Simulation summary

| Formula | System | Method | Remark | Result |
|---|---|---|---|---|
| initially bare Si(111), with adatoms and rest atoms (2×2), after adsorbing 2.6 H per nm² | reaction H(g) → H(surface), 1.53 nm² cell | r2SCAN+rVV10 | this method missed its lab check on metals; a rebuilt layer, which a real surface needn't reach | mean differential reaction energy over the range from zero to this coverage -3.38 eV |
| [AlMe2(OiPr)]2 adsorbed on bare Cu(111) | non-dissociative adsorption, θ = 0.67 nm⁻² | r2SCAN+rVV10 | - | d_min(H_ads-Cu_surf) 2.05 Å; largest Δd(Al-C) on adsorption 0.016 Å; largest Δd(C-H) on adsorption 0.016 Å; largest Δd(C-O) on adsorption 0.012 Å |
| gaseous CHCl3 | name: trichloromethane | PBE0-D3(BJ)//ωB97X-D3(BJ) | not checked against measurements | adiabatic electron affinity for forming the anion as weakly bound fragments 1.07 eV; VDE of the anionic complex of weakly interacting fragments 3.80 eV |
| reaction PdF3(g) + e⁻ → PdF2⁻(g) + F(g) | - | ωB97M-V//ωB97X-D3(BJ) | not checked against measurements | 0 K thermochemical threshold energy -1.76 eV |
| amorphous In-Ga-O with In:Ga = 3:1 | In atom (neighbours O at 2.09, 2.13, 2.19, 2.28, 2.36 and 2.38 Å; nearest metal In at 3.10 Å; 4.92 Å from the defect) at an O vacancy (charge +1; the missing O was bonded to 1 In and 2 Ga; nearest metals Ga at 1.7 Å, In at 2.1 Å, Ga at 2.1 Å, Ga at 3.2 Å and In at 3.2 Å) | HSE06 on r2SCAN geometries | a learned potential made the glass; this form is never the stable one in HSE06 | s contribution to the local spin moment in the PAW sphere 0.003 electrons; p component of the local spin magnetization in the PAW sphere 0.002 electrons; d-orbital spin population in the atom's PAW sphere 0.000 electrons |
| wurtzite GaN with Sc on 41.7% of the cation sites, with the dopants filling whole columns along c | stress-free, Ga28Sc20N48 cell | r2SCAN+rVV10 | not checked against measurements | longitudinal bulk acoustic wave velocity along the c axis, open circuit 7.11 km/s |
| amorphous InGaZnO4 cooled from the melt at 3 K/ps | O atom (bonded to 2 In, 1 Ga and 1 Zn at 1.84 to 2.34 Å), defect-free, melt-quenched sample 4 | r²SCAN | such values missed their lab check; a learned potential made the glass; the sign means little, as η is near 1 | oxygen-17 quadrupolar coupling C_Q -2.27 MHz; η_Q 0.93 |
| dissociation of adsorbed cyclo[CH(SiI3)CHCHCHCH] into cyclo[CH(SiI2)CHCHCHCH]* and I* on Co/Si-terminated CoSi(100) | - | RPBE//rev-vdW-DF2 | not checked against measurements; a bond is so stretched that an adsorbate may be little more than its pieces | ΔE_r (each adsorbed species calculated separately) -1.66 eV |
| gaseous SbCl3(CO) | - | PBE0-D3(BJ) | - | interatomic distance between the central antimony atom and the chlorine atom of the ligand 2.340 Å; interatomic distance between the central antimony atom and the carbon atom of the ligand 3.302 Å; IAO partial charge of the central Sb atom 1.08 e; QTAIM atomic charge q(Sb) at the central atom 1.62 e |
| amorphous multicomponent oxide with In, Ga and Zn cations in a mole ratio of 3:1:2 | O atom (of a hydroxyl; neighbours Zn at 1.97 Å (which has 5 O), In at 2.31 Å (5 O), In at 2.34 Å (5 O); H at 0.998 Å; 1.0 Å from the defect) at interstitial H (charge +1; as a hydroxyl; nearest metals Zn at 2.3 Å, Zn at 2.3 Å, In at 2.6 Å, In at 2.9 Å and In at 3.0 Å) | LAK on r2SCAN geometries | such values missed their lab check; a learned potential made the glass; the sign means little, as η is near 1 | oxygen-17 quadrupolar coupling C_Q -4.78 MHz; η_Q 1 |
| Au_2 cluster on the clean distorted cubic TaN(100) surface | lowest-lying isomer found, unreacted with the support | PBEsol | the same calculation in r2SCAN+rVV10 missed its lab check; a soft, vacancy-free slab, unlike the real crystal | E_b/n relative to isolated adatoms (positive = attractive) 0.16 eV; energy to remove one atom from the cluster as an isolated adatom 0.31 eV; formation energy per atom with respect to bulk metal 0.51 eV; average binding energy per atom of the supported cluster, free-atom reference (positive = bound) 3.22 eV |
| Al2O3 (amorphous) contacted on both sides by TaN(001) | N atom (bonded to 5 Ta at 2.18 to 2.29 Å; in the electrode's outer plane) in a stack | r2SCAN ΔSCF | atoms' shifts narrowly missed their lab check; one small model of the interface; the stack has a lower, rebuilt form | E_B(N 1s) relative to E_F, calibrated to one measured peak 397.59 eV; N 1s BE shift vs. the electrode-interior average -0.41 eV |
| single N-for-O substitution in an amorphous oxide with cation composition In:Ga:Zn = 5:1:3 | at an O site with original Zn–O bonds of 1.90 and 2.10 Å and In–O bonds of 2.11 and 2.15 Å | HSE06 | a learned potential made the glass; not checked against measurements, and a related check on crystals missed; one site in one model | O vacancy filling energy relative to ½N2 (q = 0 empty, q = -1 filled, E_F at the CBM, negative if exothermic) 0.96 eV; O vacancy filling energy relative to ½N2 (q = +2 empty, q = -1 filled, E_F at the CBM, negative if exothermic) 0.87 eV |
| W(CO)2⁺ formation via neutral loss of CO from W(CO)3⁺ in the gas phase | - | ωB97M-V//ωB97X-D3(BJ) | not checked against measurements; unsure, as CCSD(T) disagrees; a ground state's spin is unsure | fragmentation energy at 0 K 1.93 eV |
| Ru(CO)5* ⟶ Ru(CO)4* + CO* dissociation on the mixed Ru/Si-terminated (110) facet of RuSi (CsCl type) | - | harmonic transition-state theory on rev-vdW-DF2 | this method missed its lab check on barriers; it probably has a faster way to split; further bonds break past the saddle | log10 of the forward rate constant in s⁻¹ at 200 °C 10.0; log10 of the forward rate constant in s⁻¹ at 300 °C 10.4; log10 of the forward rate constant in s⁻¹ at 400 °C 10.7; log10 of the reverse rate constant in s⁻¹ at 300 °C, per site at unit coverages -4.2; log10 of the reaction probability per incident gas molecule at 300 °C 0.0 |
| clean TiN(100) | reaction MoO2Cl2 → MoO2Cl* + Cl* at a full inhibitor layer of diethyl sulfide (bound by Et2S → C2H5S* + C2H5*; 2.2 per nm²), 1.78 nm² of surface per supercell | rev-vdW-DF2//r2SCAN+rVV10 | not checked against measurements; its electronic state is in doubt | energy of the transition state with respect to the separated reactants -1.52 eV; transition-state energy relative to the adsorbed state 0.97 eV; E_TS(inhibited) − E_TS(uninhibited), each at its best site 1.73 eV |
| (001)-oriented polar orthorhombic Hf0.5Zr0.5O2 (space group Pca2_1) between short-circuited (110)-oriented molybdenum electrodes | 8 cation planes thick, ordered alloy, bcc Mo strained to fit the film, abrupt single-domain model, polarization counted from cubic fluorite, with 1/2 O removed and 1/2 F added for each outermost cation at its top interface | r2SCAN+rVV10 | not checked against measurements; such voltages were far off in lab checks, mostly with the wrong sign | (φ_n^top − φ_n^bottom)/e at zero displacement field -0.01 V |
| gas-phase oxidative addition Ru(PhEt) + SiH2Cl2 → RuH(SiHCl2)(PhEt) | PhEt: ethylbenzene | ωB97X-D3(BJ) | - | length of the silicon–hydrogen bond that reacts in the second reactant 1.47 Å; Mayer bond order of the reacting Si-H bond in the second reactant 0.94; Hirshfeld charge on Si in the second reactant 0.35 e |
| amorphous In-Ga-Zn oxide (In:Ga:Zn = 4:2:3) | O atom (neighbours Ga at 1.93 Å (which has 3 O), In at 2.07 Å (4 O), In at 2.09 Å (5 O), Zn at 2.21 Å (5 O); 2.95 Å from the defect) at an O vacancy holding one H (charge +1; as H on metal; the missing O was bonded to 1 In, 1 Ga and 1 Zn; nearest metals Ga at 1.9 Å, Zn at 2.3 Å, In at 2.6 Å, Zn at 3.0 Å and In at 3.5 Å) | r²SCAN | not checked against measurements; a learned potential made the glass; without the cell's charged background, about 0.2 eV higher per unit of positive charge; with the core hole its sign may differ | initial-state O 1s core-level binding energy shift relative to the O average in the defect-free film 0.47 eV; initial-state O 1s core-level binding energy shift relative to the same atom in the defect-free structure 0.27 eV |
| ZrO2:Al (6.25 cat%) in the monoclinic P21/c phase with compensating V_O on 1.56% of sites | zero stress, one Zr30Al2O63 special quasirandom structure (SQS) | LDA | not checked against measurements | ΔE relative to the polar Pca2_1 phase -30.7 meV per formula unit |
| rutile-structured TiO2 with 2 gallium substituted for titanium and 1 missing oxygen atom per 24 formula units | lowest arrangement found, stress-free, space group Amm2, the ideal rutile cell's axes a ≤ b, single domain at 0 K and fixed strain | PBEsol | the same calculation in r2SCAN+rVV10 missed its lab check; its symmetry isn't settled; undoped rutile TiO2 comes out much too soft | large-signal permittivity along c over ±1 MV/cm 316; field-induced polarization at 1 MV/cm along the c axis 27.93 μC cm⁻²; energy storage density at 1 MV/cm along c 9.03 J/cm³ |
| bare NiAl(110) | surface Ni atom (bonded to 6 Al and 4 Ni, and to W of the adsorbate; 0.2 Å below the adsorbate-free surface's top heavy atom) beside intact adsorbed WCl5, coverage 1.08 per nm² | r2SCAN on r2SCAN+rVV10 geometries | may include a change of magnetic state | Ni Bader charge (core-hole state, incl. hole charge) -1.33 e; local spin moment of Ni in the presence of the core hole -0.04 μB |
| CuAu-type In0.5Ga0.5As | defect pair of a C substitutional on As and H in an interstitial position, In and Ga in alternate (001) planes (the real alloy is mostly random), charge 0, atom: Ga with 1 C at 2.00 Å and 3 As at 2.48 to 2.54 Å, 2.0 Å from the defect | HSE06 ΔSCF on r2SCAN geometries | such values missed their lab check, which had only other elements; one k-point can split like atoms by about 0.3 eV | Ga 2p XPS chemical shift relative to the defect-free host -0.28 eV |
| Si2Cl6 adsorbed on hydroxylated hexagonal La2O3(0001) with 10.0 OH per nm² | non-dissociative adsorption, θ = 0.83 nm⁻² | r2SCAN+rVV10 | not checked against measurements; one of several forms of this termination; the surface is metastable, as it has a lower form; at best metastable, as a reacted form is lower in r2SCAN+rVV10; a bond of the surface opens | adsorption energy, negative when adsorption is favourable -2.65 eV |